r2SCAN meta-GGA predicts that Zr6AlGa2N3 (C2/m) has a volume of 16 Å³ per atom.

r²SCAN+rVV10 predicts that Cu replacing Fe (Cu_Fe) in orthorhombic iron tetraboride (1 out of 8) has a density of states within about 0.4 eV of the Fermi level of 0.305 states/eV per atom.

MVS predicts that CsMoTeO6 (P312) (remark: doubtful: the cells may differ in a second way, such as a distortion that only some of them made, so their differences needn't come from the stated change) has a theoretical band gap of 0.0 eV.

HSE06 hybrid DFT predicts that Cr substituting for Ti (site 1 of 2) in Ti4NbC3N2 (R-3m) (1 in 16) has a net spin moment of the cell of 2.402 μB and a largest spin moment on one atom of 2.469 μB.

DFT (PBEsol) predicts that Pd5AuAs (P4/mmm) has a volume of 16 Å³ per atom.

r2SCAN meta-GGA predicts that Al2 Cu1 Mg1 Pd2 Y3(110) (Amm2, #38) (slab thickness = 5.7 Å) has a work function of 3.2 eV.

DFT (PBEsol) predicts that Cr1 Fe2 Pt9 (P4/mmm, #123) has a density of states within about 0.4 eV of the Fermi level of 1.128 states/eV per atom, a spin polarisation near the Fermi level of -8.95 % and a largest spin moment on one atom of 3.319 μB.

r2SCAN meta-GGA predicts that Mg replacing Sc (Mg_Sc) in B1 scandium monosulfide (1 out of 16) has a lattice constant a of 5.212 Å, a mean distance from the doped site to its 6 nearest neighbours of 2.566 Å and a change in volume per atom of 0.161 %.

r2SCAN meta-GGA predicts that ordered Zr0.25Ti0.75PtSi (Pm, #6) has a density of states within about 0.4 eV of the Fermi level of 0.358 states/eV per atom.

DFT-LDA gives Cd5 Se7 Zn2 (R3m, #160) (remark: doubtful: it includes the strain energy of another functional's geometry) a formation energy of -0.5 eV per atom.

DFT (PBEsol) gives Cu2 Nb1 Zr3(110) (P4/mmm, #123) (slab thickness = 9.3 Å) a surface energy of 1.8 J/m².

GAM gives Ti2NbPt3 (Imma) (remark: doubtful: it includes the strain energy of another functional's geometry) a formation energy of -0.6 eV per atom.

r²SCAN+SOC predicts that a neutral Sc-on-Sn antisite in Sc3Pt2Sn3 (P31m) (24-atom cell, from the pure elements) (remark: doubtful: it includes the strain energy of another functional's geometry) has a formation energy of -0.4 eV.

r2SCAN meta-GGA gives a neutral Pt monovacancy (V_Pt) (next to 12 Ni) in Mn1 Ni8 Pt3 (P2/m, #10) (24-atom cell, chemical potentials of the pure elements) a formation energy of 2.4 eV.

DFT-LDA predicts that Co3 Zn1(110) (P4/mmm, #123) (slab thickness = 5.3 Å) has a density of states within about 0.2 eV of the Fermi level of 1.525 states/eV per atom and a largest spin moment on one atom of 1.865 μB.

HSEsol predicts that Fe2 Ga3(0001) (P-3m1, #164) (slab thickness = 9.8 Å) (remark: doubtful: it includes the strain energy of another functional's geometry) has a surface energy of 1.8 J/m².